DFT results

Within HSE06, a Moᵢ center in baddeleyite-type hafnium(IV) oxide (charge +1, spin 1/2, about C1 symmetry, nucleus: O with 3 Hf at 2.12 to 2.21 Å and 1 Mo at 2.15 Å, 2.15 Å from the atom with the most spin) is found to have an isotropic hyperfine parameter a for ¹⁷O of -0.16 MHz, a ¹⁷O dipolar hyperfine coupling T (A∥ = a_iso + 2T) of -3.32 MHz, an oxygen-17 quadrupole coupling constant (QCC) of -2.42 MHz, a quadrupolar asymmetry parameter ηQ of 0.58, an integrated spin magnetization in the atom's Voronoi volume of 0.024 electrons and a p-orbital spin population in the atom's PAW sphere of 0.006 electrons.
Within r²SCAN on HSE06 geometries, a Fᵢ-Fᵢ pair in α-quartz silicon(IV) oxide (charge -1, spin 1/2, about C1 symmetry, nucleus: O with 2 Si at 1.66 to 1.85 Å, with the most spin) (remark: this charge is never the stable one; HSE06, which gave the structure, may spread the hole too far; in a test radical the isotropic part was over 25% off the all-electron value) is found to have an isotropic hyperfine parameter a for ¹⁷O of -77.3 MHz and a ¹⁷O dipolar hyperfine coupling T (A∥ = a_iso + 2T) of -83.4 MHz.
A Cu(Al) center in sapphire (aluminum(III) oxide) (charge -1, spin 1/2, about C1 symmetry, nucleus: O with 3 Al at 1.80 to 1.91 Å and 1 Cu at 2.16 Å, 2.16 Å from the atom with the most spin) was studied in HSE06, where its isotropic hyperfine parameter a for ¹⁷O equals -8.47 MHz, its ¹⁷O dipolar hyperfine coupling T (A∥ = a_iso + 2T) equals -4.16 MHz, its oxygen-17 quadrupole coupling constant (QCC) equals 2.50 MHz, its quadrupolar asymmetry parameter ηQ equals 0.63, its integrated spin magnetization in the atom's Voronoi volume equals 0.017 electrons and its atomic s spin population ρs (PAW sphere) equals 0.001 electrons.